DFT results

At the r²SCAN level, the polar Pca2₁ phase of ZrO2 with 12.5 cat.% Er and compensating vacancies on 3.12% of O sites (zero stress, single Zr28Er4O62 SQS, single domain, axis 1 ∥ long axis, axis 3 ∥ P (fluorite reference)) (remark: not checked against measurements; a more distorted form of the stress-free polar phase is lower) shows an elastic constant C44 of 71 GPa, an elastic constant C55 of 66 GPa and an elastic constant C66 of 97 GPa.
At the LDA level, the polar Pca2₁ phase of Hf0.5Zr0.5O2 with 6.25 cat.% Lu and compensating vacancies on 1.56% of O sites (zero stress, single Hf15Zr15Lu2O63 SQS, single domain, axis 1 ∥ long axis, axis 3 ∥ P (fluorite reference)) (remark: not checked against measurements) shows an elastic constant C44 of 85 GPa, an elastic constant C55 of 87 GPa and an elastic constant C66 of 123 GPa.
According to r²SCAN+rVV10, polar orthorhombic (Pca21) HfO2 ((101) film at +2% biaxial strain, single domain, axis 1 the long one and 3 along the polarization as counted from fluorite) (remark: not checked against measurements) has an elastic constant C44 of 90 GPa, an elastic constant C55 of 81 GPa and an elastic constant C66 of 124 GPa.
According to GGA-PBEsol, the polar Pca2₁ phase of Hf0.5Zr0.5O2 with 3.12 cat.% Sr and compensating vacancies on 1.56% of O sites (biaxially strained (+3%) (111) film, one Zr16Hf15SrO63 special quasi-random supercell, monodomain state, direction 1 the long axis and direction 3 the polar axis, with P measured from fluorite) (remark: not checked against measurements) has an elastic constant C44 of 64 GPa, an elastic constant C55 of 36 GPa and an elastic constant C66 of 74 GPa.
According to r²SCAN, Hf0.5Zr0.5O2:(La,Ta) in the polar Pca2₁ phase, on 3.12% and 3.12% of cation sites respectively (zero stress, single Hf15Zr15LaTaO64 SQS, single domain, axis 1 ∥ long axis, axis 3 ∥ P (fluorite reference)) (remark: not checked against measurements) has an elastic constant C44 of 89 GPa, an elastic constant C55 of 83 GPa and an elastic constant C66 of 123 GPa.
At the r²SCAN level, the polar Pca2₁ phase of HfO2 with 3.12 cat.% Ba and compensating vacancies on 1.56% of O sites (biaxially strained (-1%) (111) film, one Hf31BaO63 special quasi-random supercell, monodomain state, direction 1 the long axis and direction 3 the polar axis, with P measured from fluorite) (remark: not checked against measurements) shows an elastic constant C44 of 95 GPa, an elastic constant C55 of 91 GPa and an elastic constant C66 of 128 GPa.
According to HSE, aluminum- and titanium-doped Pca2_1 ZrO2 with the two dopants on 12.5% and 6.25% of the cation sites respectively and 3.12% of the O sites vacant for charge compensation (zero stress, single Zr26Al4Ti2O62 SQS, single domain, axis 1 ∥ long axis, axis 3 ∥ P (fluorite reference)) (remark: not checked against measurements; the polar phase is strongly distorted) has an elastic constant C44 of 70 GPa, an elastic constant C55 of 9 GPa and an elastic constant C66 of 73 GPa.
According to r²SCAN+rVV10, the polar Pca2₁ phase of ZrO2 with 6.25 cat.% Ge (biaxially strained (+2%) (111) film, one Zr30Ge2O64 special quasi-random supercell, monodomain state, direction 1 the long axis and direction 3 the polar axis, with P measured from fluorite) (remark: not checked against measurements; the polar phase is strongly distorted) has an elastic constant C44 of 72 GPa, an elastic constant C55 of 25 GPa and an elastic constant C66 of 75 GPa.
According to LDA, polar orthorhombic (Pca21) Hf0.5Zr0.5O2 ((111) film at -2% biaxial strain, one quasi-random Hf16Zr16O64 cell, single domain, axis 1 the long one and 3 along the polarization as counted from fluorite) (remark: not checked against measurements) has an elastic constant C44 of 95 GPa, an elastic constant C55 of 107 GPa and an elastic constant C66 of 147 GPa.
At the GGA-PBEsol level, lanthanum- and cerium-doped Pca2_1 ZrO2 with the two dopants on 6.25% and 3.12% of the cation sites respectively and 1.56% of the O sites vacant for charge compensation (zero stress, single Zr29La2CeO63 SQS, single domain, axis 1 ∥ long axis, axis 3 ∥ P (fluorite reference)) (remark: not checked against measurements) shows an elastic constant C44 of 74 GPa, an elastic constant C55 of 67 GPa and an elastic constant C66 of 98 GPa.
According to GGA-PBEsol, the polar Pca2₁ phase of HfO2 with 6.25 cat.% Ce (biaxially strained (-2%) (001) film, one Hf30Ce2O64 special quasi-random supercell, monodomain state, direction 1 the long axis and direction 3 the polar axis, with P measured from fluorite) (remark: not checked against measurements) has an elastic constant C44 of 91 GPa, an elastic constant C55 of 97 GPa and an elastic constant C66 of 143 GPa.
According to GGA-PBEsol, lanthanum- and gallium-doped Pca2_1 ZrO2 with the two dopants on 6.25% and 6.25% of the cation sites respectively and 3.12% of the O sites vacant for charge compensation (zero stress, single Zr28La2Ga2O62 SQS, single domain, axis 1 ∥ long axis, axis 3 ∥ P (fluorite reference)) (remark: not checked against measurements; the polar phase is strongly distorted) has an elastic constant C44 of 47 GPa, an elastic constant C55 of 38 GPa and an elastic constant C66 of 57 GPa.